Simulation summary

Calculations on beta-ZrSi with LAK (remark: not checked against measurements) yield a ballistic conductance per unit area across the (111) plane of 0.312 ×10¹⁵ S/m² and a ⟨G/A⟩ in the ballistic limit, averaged over all plane normals of 0.321 ×10¹⁵ S/m².

Calculations on an O atom (bonded to 1 In and 2 Ga; 2.80 Å from the defect) at interstitial H (charge -1; as a hydroxyl; nearest metals Ga at 2.4 Å, In at 2.6 Å, In at 2.6 Å, In at 2.6 Å and In at 2.9 Å) in amorphous 2:2:1 indium-gallium-zinc oxide with r²SCAN (remark: such values missed their lab check; a learned potential made the glass; it may ionize in a larger cell; metals trap two of the electrons, and in HSE06 such forms are almost never as stable as charge +1) yield a C_Q (e²qQ/h) of ¹⁷O of 4.74 MHz and a η_Q of 0.59.

With r2SCAN+rVV10, we obtain for a wurtzite-phase GaN (0001) layer between two grounded Nb-terminated NbN (111) contacts (8 cation planes thick, rock-salt NbN strained to fit the film, single domain, planes counted from the interface that the polarization points away from) (remark: not checked against measurements; an interface reacted) a mean cation Bader charge q_Bader in cation plane 1 of 1.60 e, a mean cation Bader charge q_Bader in cation plane 2 of 1.61 e, a mean cation Bader charge q_Bader in cation plane 3 of 1.62 e, a mean cation Bader charge q_Bader in cation plane 4 of 1.62 e, a mean cation Bader charge q_Bader in cation plane 5 of 1.62 e and a mean cation Bader charge q_Bader in cation plane 6 of 1.62 e.

With RPBE on rescaled PBEsol geometries, we obtain for the ledge along [1-10] on the (110)-oriented surface of Cu (space group Fm-3m, No. 225) (non-reconstructed (9 9 -1) vicinal slab, 1 ML step height, 16.1 Å terrace width) (remark: rough, as it depends on the slab's thickness; such dipoles came out smaller than the few measured ones) a step-induced dipole moment μ per edge repeat (μ > 0 lowers the work function) of -0.035 D.